Simulation summary

a-In₂O₃ with interstitial H by HSE06 (relaxed in HSE06) (remark: a learned potential made the glass; not checked against measurements; the RPA puts such levels lower in energy) → standard deviation over sites of the transition level (+1/-1, counting only the hydride at -1) 0.17 eV
rutile TiO2 with 1 Sn for Ti in 16 formula units, stress-free, space group Cm, the ideal rutile cell's axes a ≤ b by GGA-PBEsol (remark: the same calculation in r2SCAN+rVV10 missed its lab check; functionals disagree on whether it's polar; the cell is polar, so this may be a frozen ferroelectric's response; undoped rutile TiO2 comes out much too soft) → soft-mode frequency along a 30 cm-1, soft-mode frequency along b 30 cm-1, soft-mode frequency along c 30 cm-1, soft-mode share of the ionic permittivity along a 0.55, soft-mode share of the ionic permittivity along b 0.55, soft-mode share of the ionic permittivity along c 0.91
amorphous InGaZnO_x (In/Ga/Zn molar ratio 10/1/1), metal with a share of the trapped electrons at interstitial H (charge -1; with two electrons trapped on metals) by HSE06 ΔSCF on r2SCAN geometries (remark: not checked against measurements; a learned potential made the glass; without the cell's charged background, about 0.2 eV higher per unit of positive charge; most sites may ionize in a larger cell; some sites aren't minima in HSE06; most sites include a lasting rearrangement of the glass; most sites are probably less stable than at charge +1) → core-level In 3d binding-energy shift (relative to its element's mean in the defect-free film, mean over 23 sites where that is In) -0.43 eV, core-level In 3d binding-energy shift (relative to its element's mean in the defect-free film, lowest of 23 sites where that is In) -1.05 eV, core-level In 3d binding-energy shift (relative to its element's mean in the defect-free film, highest of 23 sites where that is In) -0.07 eV, core-level In 3d binding-energy shift (relative to its element's mean in the defect-free film, mean over the 7 sites where it's bonded to 3 O) -0.54 eV, core-level In 3d binding-energy shift (relative to its element's mean in the defect-free film, mean over the 14 sites where it's bonded to 4 O) -0.34 eV
gas-phase dissociative electron attachment e⁻ + Zr(NH2)3(NMe2) → Zr(NH2)3 + NMe2⁻ by PBE0-D3(BJ)//ωB97X-D3(BJ) (remark: not checked against measurements) → thermochemical threshold energy at 0 K 3.18 eV